r2SCAN gives Bi3Cd2MnS6 [C2/m] (at the lattice parameters of MnCo2Bi3S6) a net magnetic moment of 0.25 μB per atom.

revTPSS predicts that YRu3AlSb [P-6m2] has a spin polarisation near the Fermi level of -4.36 % and a largest spin moment on one atom of 0.246 μB.

r2SCAN predicts that InScSi2O7 [Imma] ((001) biaxial strain, ε = -2%) (remark: doubtful) has a hole mass (harmonic mean over directions) of 1.140 m_e.

r2SCAN+rVV10 gives PtHfS4 [P-3m1] a volume of 20.6 Å³ per atom.